First-principles data

At the rev-vdW-DF2 level, an ordered monolayer of the alkyne C6H10 (R-C≡CH → RCC* + ½ H2, R = butyl) on clean Al(111) (3.63 molecules per nm², 1 per cell) (remark: not checked against measurements; a thicker slab binds a little more weakly) shows a per-molecule reaction energy ΔEr (from the uncoated surface and gaseous reactant, ΔEr < 0 favorable) of -0.83 eV and a reaction energy per unit area relative to the uncoated surface and gas-phase molecules (negative = favorable) of -3.0 eV/nm². According to r2SCAN+rVV10 on rev-vdW-DF2 geometries, an ordered monolayer of the carboxylic acid C13H10O2 (R-COOH → RCOO* + H*, R = biphenyl-4-yl, H* on a surface anion) on bare monoclinic ZrO2(-111) (4.51 molecules per nm², 2 per cell) (remark: not checked against measurements) has a per-molecule reaction energy ΔEr (from the uncoated surface and gaseous reactant, ΔEr < 0 favorable) of -2.78 eV.